Simulation summary

| formula | space group | functional | result |
|---|---|---|---|
| HfCoGe2 | Pbam | r2SCAN | largest atomic moment 1.04 μB; magnetisation 0.00 T; size of the spin polarisation at Fermi level 0.00 %; lead of parallel spins over the best other order -7 meV per magnetic atom |
| YCrO4 | I41/amd | r2SCAN+U, with HSE06's ε∞ | highest vibration at Γ, with the longitudinal shift 946 cm⁻¹ |